First-principles data

r2SCAN run on CuMgYP₂ in P3m1 finished: calculated Eg (direct) = 1.45 eV
r2SCAN run on Pt₂KS₃ in R3̄m finished: calculated Eg (direct) = 1.42 eV, calculated fundamental gap including spin–orbit effects = 1.32 eV